Calculated properties

Calculations on NaPr2Cl6 [P42/m] with r2SCAN+U (remark: 4f moments left out) yield a total magnetic moment per atom of 0.00 μB per atom.

With DFT-r2SCAN, we obtain for HoFe4Al8 intermetallic [I4/mmm] (remark: 4f moments left out) a total magnetic moment per atom of 0.54 μB per atom.

Calculations on BeGe2P2 [P21] with r2SCAN+rVV10 yield a total magnetic moment per atom of 0.00 μB per atom.

With vdW-DF-cx, we obtain for SiS2 [P42/nmc] a total magnetic moment per atom of 0.00 μB per atom.

With DFT-HSE06, we obtain for magnetite (Fe3O4) [Fd-3m] a total magnetic moment per atom of 0.57 μB per atom. When Fe3O4 (Fd-3m) is measured, the saturation moment per atom is 0.586 μB (inverse spinel, low temperature).

With DFT-r2SCAN, we obtain for the zinc titanium molybdenum nitride Zn2TiMoN4 [R-3m] a total magnetic moment per atom of 0.00 μB per atom.

With DFT-r2SCAN, we obtain for the titanium chromium aluminum carbide Ti2Cr2AlC3 [P63/mmc] a total magnetic moment per atom of 0.00 μB per atom.

Calculations on MnCoB [Ima2] with DFT-r2SCAN yield a total magnetic moment per atom of 1.36 μB per atom.